First-principles data

According to r2SCAN+rVV10, a parallel bilayer of MgCl2 on SnS2 with its upper layer shifted 1/6 of the cell's long diagonal from AbC CaB stacking (site labels read bottom to top with capitals for anions, layers strained to one common lattice, AbC AbC stacking at 1/3) (remark: not checked against measurements) has an energy difference ΔE from the AbC AbC configuration of 33.37 meV per unit cell, a vdW gap d_vdW (atomic plane to atomic plane) of 3.489 Å and a ΔV (top vacuum − bottom vacuum) of 53.6 mV.

According to CCSD(T)//ωB97X-D3(BJ) (ωB97X-V for some structures), the gas-phase ligand-exchange reaction ReCl5 + BH3 → ReHCl4 + BH2Cl (remark: not checked against measurements; strong spin-orbit coupling is left out; its basis overbinds saddles with such heavy atoms, so the barrier is probably too low) has a relative enthalpy of the triplet transition state for step 2 of 2 at 298 K (separated reactants = 0) of -38.1 kJ mol⁻¹.

According to r2SCAN-D4//ωB97X-D3(BJ), the product complex of the gas-phase protolysis Ru(dmpd)2 + N2H4 → Ru(NH2NH)(dmpd) + Hdmpd (singlet; Hdmpd: 2,4-dimethyl-1,3-pentadiene, dmpd: 2,4-dimethylpentadienyl) (remark: not checked against measurements) has an enthalpy relative to the separated reactants at 298 K of 36.7 kJ mol⁻¹.

At the HSE06 on r2SCAN geometries level, an O atom (neighbours In at 2.03 Å (which has 6 O), In at 2.07 Å (5 O), In at 2.15 Å (6 O); 2.72 Å from the defect) at an O vacancy holding one H (charge +1; as H on metal; the missing O was bonded to 2 In and 2 Ga; nearest metals Ga at 1.8 Å, Ga at 2.6 Å, In at 2.7 Å, Ga at 3.5 Å and Ga at 3.5 Å) in amorphous In-Ga oxide (In:Ga = 2:1) (remark: such values missed their lab check; a learned potential made the glass; includes a lasting rearrangement of the glass) shows a ¹⁷O C_Q of 6.09 MHz and a ηQ of 0.41.

At the harmonic transition-state theory on r2SCAN+rVV10//rev-vdW-DF2 level, the reaction Zr(cyclo[CCHCHCHCH])(Cp)* → Zr(Cp)* + cyclo[CCHCHCHCH]* on Al-terminated D023-ZrAl3(110) (remark: the same calculation in rev-vdW-DF2 missed its lab check on barriers) shows a log10(k_rev/s⁻¹) at 300 °C, per site at unit coverages of 6.2.

According to HSE06 hybrid DFT, Pca2₁ ZrO2 with Ga on 3.12% and V on 3.12% of the cation sites (no applied stress, one SQS realization with cell contents Zr30GaVO64) (remark: not checked against measurements) has a Hill-averaged bulk modulus of 183 GPa and a GH of 90 GPa.

At the r2SCAN+rVV10 with HSE06 band edges level, interstitial Ti in antimonselite (Sb2Se3) (remark: a lower state may be missing; a charge may not be stable) shows a minimum stable charge q_min of -2 e.

According to DD-r2SCAN, an Y substitutional on La next to a Zr substitutional on La in hexagonal La2O3 (ground-state structure at each charge state q) (remark: not checked against measurements) has a lowest principal value of the defect elastic dipole, q = -1, Fermi energy at the valence-band maximum (expansion positive) of -12.3 eV, an intermediate principal double-force moment of the defect (elastic dipole, positive = expansive), charge -1, Fermi level at the top of the valence band of -4.6 eV and a maximum eigenvalue of the elastic dipole tensor Pij for q = -1 and EF = E_VBM (positive = expansive) of -3.1 eV.

At the rev-vdW-DF2 level, the reaction Ru(EtCp)(dmpd)* → Ru(EtCp)* + dmpd* on Ru(0001) precovered with 7.5 CO per nm² (1.59 nm² cell, dmpd: 2,4-dimethylpentadienyl) (remark: this method missed its lab check on clean surfaces' barriers; the barrier may be too high, as the path starts above the reactants' lowest state; any barrier to entering the layer is left out; DFT didn't follow the whole path) shows an energy of the activated complex relative to the reactant in the gas phase of -0.18 eV.

At the r2SCAN+rVV10 level, CO adsorbed on bare TaC(100) (coverage 0.78 per nm², intact) shows a Bader charge on the adsorbate (net, positive for electron loss) of -0.28 e and an adsorption-induced work function change of 0.15 eV.

At the r2SCAN+rVV10 level, initially clean W(100) after adsorption of 1.3 F atoms per nm² (A = 0.80 nm² per surface cell) (remark: r2SCAN+rVV10's magnetism here may be an artefact) shows a no. of broken back bonds (whole cell) of 0.

According to r2SCAN molecular dynamics, a PKA on the Hf sublattice of HfO2 (baddeleyite-type monoclinic phase, a < b < c, β = 99°, 7 O neighbours, 192 atoms at 0 K, PKA launched ≈3° from [010], at 38° to the closest bond vector, impact parameter 1.3 Å to the O atom 1.6 Å along the path) (remark: this method missed its lab check in oxides; from the kinematics of one head-on collision with a free atom) has an E_min of Xe ions to transfer Ed (any surviving defect) of 42.0 eV and an electron beam energy threshold for any lasting displacement damage of 1400 keV.

At the r2SCAN meta-GGA level, antipolar orthorhombic (Pbca) Hf0.5Zr0.5O2 with S on 6.25% of the anion sites (no applied stress, one SQS realization with cell contents Hf16Zr16O60S4) (remark: not checked against measurements) shows an energy relative to the polar orthorhombic Pca2_1 phase of -13.8 meV per formula unit.

According to DFT (PBEsol), Ta diffusion along the coincidence interface of Cu(111) with β-Si3N4(0001) (near-coincidence 9:1 cell, rotated through 0°, Si3N4 layer under -0.3% and -0.3% in-plane strain) (remark: the same calculation in r2SCAN missed its lab check; an idealized interface) has an energy of Ta in the substitutional position above its ground-state configuration there of 0.07 eV, an energy of substitutional Ta paired with an Cu-site vacancy, relative to the lowest-energy Ta state there of 0.00 eV and an energy of interstitial or interstitialcy Ta above the most favourable Ta configuration there of 0.47 eV.

At the HSE06 on r2SCAN geometries level, Mo interstitial in hydrogenated amorphous silicon carbonitride (a-SiCN:H, 21 at.% H) (charge state +2, EF at midgap, averaged over the lowest-energy site of each cell) (remark: not checked against measurements; the glass is a bond-switching model; the guest binds to a flaw of the glass in some cells; the glass settled further in some cells) shows an E_sol vs. isolated Mo atom of -2.23 eV.

At the rev-vdW-DF2 level, MoBr4* → MoBr3* + Br* on Mo(110) already carrying 10.7 × 10¹⁴ CO/cm² (lateral cell area: 1.12 nm²) (remark: this method missed its lab check on clean surfaces' barriers; the clean surface's value is doubtful; it binds differently on the clean surface) shows a TS energy shift, covered minus clean surface, gas-referenced of 4.84 eV.

At the r2SCAN+rVV10 level, one Xe atom in GeS2 with an amorphous structure (static, min.-energy site, 1 cell, d(center–nearest atom) = 3.81 Å in pristine glass, min. contact d(Xe···S) = 3.88 Å) (remark: a learned potential made the glass) shows a highest harmonic eigenfrequency of the guest with the glass immobilised of 40 cm^-1, a harmonic vibrational frequency of the guest's 2nd highest mode with the glass atoms frozen of 30 cm^-1 and a harmonic vibrational frequency of the guest's 3rd highest mode with the glass atoms frozen of 30 cm^-1.

At the PBEsol on rescaled r2SCAN geometries level, a neutral Si vacancy in NiSi2 (Fm-3m) (removed Si referred to the pure element) (remark: not checked against measurements) shows a formation enthalpy of 0.80 eV.

At the r2SCAN with half a core hole level, an O atom (neighbours Ga at 1.86 Å (which has 4 O), Ga at 1.91 Å (4 O), In at 2.16 Å (5 O)) in amorphous InGaO_x (In/Ga = 1/2) (quenched sample no. 1, free of defects, convolved with a 1 eV broadening function, energies calibrated on the observed peak of ZnO) (remark: not checked against measurements; a learned potential made the glass) shows an O K-edge absorption cross section at the 1st of 3 peaks of 1.19 Mb, a X-ray absorption cross-section σ at the 2nd of 3 O K-edge peaks of 1.04 Mb and a σ_peak (O K-edge XAS, peak 3 of 3) of 1.02 Mb.

According to r2SCAN+rVV10, a 3-atom Mg cluster on α-cristobalite SiO2(101) with 4.9 F per nm² (lowest form found, unreacted with the surface) (remark: this method missed its lab check; the flat form isn't level) has a cluster binding energy per atom vs. separated adatoms on the surface (positive = bound) of 0.18 eV, an energy cost of splitting off one atom as an isolated adatom of 0.41 eV, an energy per atom relative to the bulk metal of 1.51 eV and an average binding energy per atom of the supported cluster, free-atom reference (positive = bound) of 0.31 eV.

According to rev-vdW-DF2, subsurface interstitial B under the Al/Co-terminated CoAl(110) surface (1.5 B atoms/nm², most stable site up to 2.15 Å deep) (remark: run without spin, though it may be magnetic; a host atom moved far off its site) has a vertical offset of B above the highest atoms of the clean substrate of -0.79 Å, a minimum B–Co interatomic distance of 1.94 Å, a minimum B–Al interatomic distance of 2.11 Å and an AIM atomic charge q_B of -0.79 e.

At the PBE0-D3(BJ)//ωB97X-D3(BJ) level, the gas-phase dissociative ionization e⁻ + PtHMe(cod) → PtMe(cod)⁺ + H + 2 e⁻ (cod: 1,5-cyclooctadiene) (remark: not checked against measurements) shows a thermodynamic threshold (T = 0 K) of 9.24 eV.

At the HSE06 hybrid DFT level, a Ge substitutional on Mg in MgO (Fm-3m) (charge +1, spin 1/2, about Oh symmetry, nucleus: O with 1 Ge at 2.08 Å and 5 Mg at 2.13 to 2.15 Å, 2.08 Å from the atom with the most spin, mean of 6 alike) (remark: this charge is never the stable one) shows an isotropic hyperfine parameter a for ¹⁷O of -92.0 MHz, a ¹⁷O dipolar hyperfine coupling T (A∥ = a_iso + 2T) of -15.2 MHz, a ¹⁷O NQCC of -2.67 MHz, a quadrupolar asymmetry parameter ηQ of 0.00, a net spin within the atom's Voronoi cell of 0.093 electrons and a spin-up minus spin-down s occupation in the atom's PAW sphere of 0.011 electrons.

At the G0W0@ωB97X-D3(BJ)//ωB97X-D3(BJ) level, gaseous SiPh(OMe) (name: methoxo(phenyl)silicon) shows an EB of occupied level 13 (numbered from the HOMO, degenerate levels grouped) of 17.6 eV and an EB of occupied level 14 (numbered from the HOMO, degenerate levels grouped) of 19.5 eV.

According to LC-ωPBE-D3(BJ)/SMD//B3LYP-D4, the wet-etch step in which aqueous F⁻ with NH4⁺ cleaves the Si-Si bond of SiF3-SiH3 (cluster model of Si) (extra explicit H2O: 3, etchant: 1 mol/L, preassociated, mechanism: associative) (remark: this method missed its lab check) has a G(reactant complex) − G(separated reactants) at 25 °C of 32.8 kJ mol⁻¹, a Gibbs energy change from the separated reactants to the first intermediate (adduct) at 25 °C of -24.0 kJ mol⁻¹, a ΔG_TS2 relative to the free reactants (Si-O bond forming, T = 25 °C) of 6.3 kJ mol⁻¹, a Gibbs energy ΔG of the 2nd intermediate (addition complex) relative to the infinitely separated reactants at 25 °C of 0.6 kJ mol⁻¹, a Gibbs energy of the third transition state relative to the separated reactants, Si-Si breaks, 25 °C of 74.9 kJ mol⁻¹ and a G(Int3) − G(separated reactants) at 25 °C (Int3: bond cleaved, new group on the centre) of 57.1 kJ mol⁻¹.

According to r2SCAN+rVV10, non-centrosymmetric orthorhombic Pca21 ZrO2 co-substituted with N on 3.12% of the anion positions and Cl on 3.12% of the anion positions (stress-free Zr32O60N2Cl2 supercell, uniform ferroelectric switching through the tetragonal phase) has a saddle-point volume per cation site of 34.70 Å^3 and a computed bandgap (at the transition state) of 3.96 eV.

At the optB88-vdW//rev-vdW-DF2 level, the reaction SiH2I2* → SiHI2* + H* on Si-terminated CoSi2(111) precovered with 2.7 Me-amd per nm² (1.49 nm² cell, Me-amd: N,N'-dimethylacetamidinate) (remark: the same calculation in rev-vdW-DF2 missed its lab check on clean surfaces' barriers; the layer rearranges into a lower form than its reference; the layer rearranges into a higher form than its reference, and a lower one may exist; the layer has a lower arrangement that the search missed; the barrier may be too low, as DFT didn't follow the whole path) shows an activation energy of the reverse reaction from the separately adsorbed products of 1.29 eV.

At the rev-vdW-DF2 level, Al/Ni-terminated NiAl(110) precovered with 3.0 (EtCp) per nm², with Al(CH3)3 adsorbed (lateral cell area: 1.64 nm²) (remark: it may split as it lands) shows a Bader charge on the adsorbate (net) of -0.02 e, a work function change upon adsorption, ΔΦ of 0.46 eV and a largest harmonic frequency of the adsorbed species of 3001 cm^-1.

According to RPBE on rescaled rev-vdW-DF2 geometries, a single H-for-Si substitution 1.6 Å under the mixed Ni–Si termination of NiSi(010) (b < a < c, H at the edge of the vacancy, including the vacancy formation energy) (remark: the same calculation in rev-vdW-DF2 missed its lab check on pure metals; metastable, as a structure with a displaced host atom lies lower) has an E_f(H_Si) with μ_H = ½ E(H2, g) and μ_Si from bulk Si of 1.39 eV and an impurity segregation energy, E(this site) − E(same site type 5.0 Å deep) of -0.14 eV.

At the r2SCAN on HSE06 geometries level, a Si substitutional on Ga next to a Ga vacancy in cubic GaAs (charge -1, spin 1/2, about C1 symmetry, nucleus: Si with 4 As at 2.35 to 2.41 Å, part of the defect, 4.67 Å from the atom with the most spin) shows a net spin within the atom's Voronoi cell of 0.000 electrons.

At the r2SCAN meta-GGA level, an Ca atom dissolved interstitially in amorphous Ta3N5 (charge: +2, configurational average over supercells) (remark: not checked against measurements; a learned potential made the glass; a lower path may be missing) shows an Em (10 Å, from lowest-energy site) of 5.11 eV.

At the r2SCAN with semicore states level, an O atom (bonded to 4 In at 2.15 to 2.26 Å) in amorphous In-Ga-Zn-O (In:Ga:Zn = 3:1:1) (defect-free quenched configuration #7) (remark: such values missed their lab check; a learned potential made the glass) shows a ¹⁷O C_Q of -1.78 MHz.